[PBEsol+D3(BJ)] Al4PAs3 (space group Amm2): conduction-band effective mass = 0.29 m0
[DFT-PBE] Cs2PdF6 (space group Fm-3m), -1% uniaxial strain along [111]: calculated band gap = 2.29 eV
[DFT-PBEsol] Sc4InN5 (space group R-3m): cell volume per atom = 11.4 Å³/atom
[SevenNet-0 (machine-learned potential)] Ta2O5 (space group Cmmm): enthalpy of formation = -2.89 eV per atom [experiment: Ta2O5 (phase not stated): formation enthalpy -2090 kJ/mol (298 K)]